Calculated properties

Crystal; System; Method; Remark; Result
otherwise H-covered Si(001) with a (2×1) reconstruction; reaction Ge2H6(g) → GeH3* + GeH3* (dissociative adsorption) at neighbouring atoms of two dimers in one row (bare Si and bare Si), 2.36 nm² simulation cell; rev-vdW-DF2//r2SCAN+rVV10; not checked against measurements; "pre-reaction adsorption energy, negative when bound -0.45 eV; reaction energy from separated reactants to product -2.71 eV"
α-cristobalite SiO2(101) with 4.9 single silanols per nm²; "etch step (*CH2)2(*O)SiF + CH3F(g) → (*CH2)(*O)SiF2 + *CH2(CH3) (CH3F breaking the Si-C back bond; CH2 in place of two of the site's O neighbours), 1.63 nm² cell"; RPBE//r2SCAN+rVV10; not checked against measurements; "binding energy of the reactant on the surface before reaction (negative if bound) -0.12 eV; reaction energy relative to the separated reactants 2.14 eV; ΔE_rxn (separated reactants → product, most favourable site found) -0.30 eV"
4H-SiC(0001) with bilayer steps and an adsorbed H layer; reaction Cl(g) + H* → HCl(g) (abstraction by a radical) at a surface C atom at a step's edge, 2.62 nm² simulation cell; rev-vdW-DF2//r2SCAN+rVV10; "not checked against measurements; other bonds change too"; "pre-reaction adsorption energy, negative when bound -0.71 eV; overall reaction energy, from separated reactants to separated products -0.17 eV; ΔE_rxn from the separated reactants to the adsorbed products, prior to desorption -0.45 eV; desorption energy E_des (gaseous product) 0.27 eV"
W(110) clean surface; reaction H2 → H* + H* (dissociative adsorption), 1.13 nm² simulation cell; r2SCAN+rVV10; not checked against measurements; "pre-reaction adsorption energy, negative when bound -0.57 eV; reaction energy from separated reactants to product -1.75 eV"